- Al2O3 on In-terminated InP(001), Al atom (bonded to 5 O at 1.86 to 1.96 Å; 4.5 Å into the amorphous Al2O3 from the interface) in a stack: hybrid DFT (HSE06) (remark: one small model of the interface) Al IAO charge (ground state) 1.33 e
- amorphous Al₂O₃/monolayer MoS₂ stack, Al atom (bonded to 5 O at 1.77 to 2.01 Å; 4.8 Å into the amorphous Al2O3 from the interface) in a stack: HSE06 on HSE06+D3(BJ) geometries (remark: one small model of the interface) Al IAO charge (ground state) 1.34 e
- Al₂O₃-covered, gallium-terminated GaSb(001), Al atom (bonded to 5 O at 1.79 to 1.97 Å; 1.4 Å into the amorphous Al2O3 from the interface) in a stack: hybrid DFT (HSE06) (remark: one small model of the interface) Al IAO charge (ground state) 1.29 e
- Al₂O₃-covered, arsenic-terminated GaAs(001), Al atom (bonded to 4 O at 1.75 to 1.80 Å; 2.3 Å into the amorphous Al2O3 from the interface) in a stack: hybrid DFT (HSE06) (remark: one small model of the interface) Al IAO charge (ground state) 1.35 e
- ZnO(112̄0) with an amorphous Al₂O₃ overlayer, Al atom (bonded to 6 O at 1.82 to 2.25 Å; 2.6 Å into the amorphous Al2O3 from the interface) in a stack: hybrid DFT (HSE06) (remark: one small model of the interface) Al IAO charge (ground state) 1.26 e
- amorphous In₃GaZn₂O₈ capped with amorphous Al₂O₃, Al atom (bonded to 4 O at 1.73 to 1.77 Å; 0.5 Å into the amorphous In3GaZn2O8 from the interface) in a stack: hybrid DFT (HSE06) (remark: one small model of the interface) Al IAO charge (ground state) 1.31 e
- Al₂O₃ on a 4H-SiC(0001) substrate, Al atom (bonded to 6 O at 1.81 to 2.14 Å; 1.9 Å into the amorphous Al2O3 from the interface at the Si face (0001) of 4H-SiC) in a stack: hybrid DFT (HSE06) (remark: one small model of the interface) Al IAO charge (ground state) 1.27 e
- Al₂O₃-on-silicon system with (001) substrate orientation, Al atom (bonded to 4 O at 1.75 to 1.79 Å; 7.2 Å into the amorphous Al2O3 from the interface) in a stack: hybrid DFT (HSE06) (remark: one small model of the interface) Al IAO charge (ground state) 1.36 e
- Al2O3 on cation-terminated In0.5Ga0.5As(001), Al atom (bonded to 5 O at 1.74 to 2.13 Å; 3.5 Å from the defect's centre; 5.2 Å into the amorphous Al2O3 from the interface) at an O vacancy (charge +2; 5.8 Å into the amorphous Al2O3 from the interface) in a stack: hybrid DFT (HSE06) (remark: one small model of the interface; the alloy is an ordered stand-in; atoms move off their sites) Al IAO charge (ground state) 1.33 e
- amorphous InGaZnO₄ capped with amorphous Al₂O₃, Al atom (bonded to 5 O at 1.79 to 1.93 Å; 5.3 Å into the amorphous Al2O3 from the interface) in a stack: hybrid DFT (HSE06) (remark: one small model of the interface) Al IAO charge (ground state) 1.31 e
- amorphous Si₃N₄ capped with amorphous Al₂O₃, Al atom (bonded to 3 O at 1.82 to 1.98 Å and 2 N at 1.82 to 2.10 Å; 0.5 Å into the amorphous Si3N4 from the interface) in a stack: hybrid DFT (HSE06) (remark: one small model of the interface) Al IAO charge (ground state) 1.24 e
- pseudomorphic AlAs on GaAs(001), Al atom (bonded to 4 As at 2.46 Å; 6.4 Å into the AlAs from the interface) in a stack: hybrid DFT (HSE06) (remark: one small model of the interface) Al IAO charge (ground state) 0.33 e
- amorphous SiO₂ capped with amorphous Al₂O₃, Al atom (bonded to 1 F at 1.74 Å, 3 O at 1.76 to 2.09 Å and 1 Si at 2.40 Å; bonded to the added F; 2.2 Å into the amorphous Al2O3 from the interface) at an O vacancy with added F (charge -1; 1.1 Å into the amorphous Al2O3 from the interface) in a stack: hybrid DFT (HSE06) (remark: one small model of the interface; atoms move off their sites) Al IAO charge (ground state) 1.06 e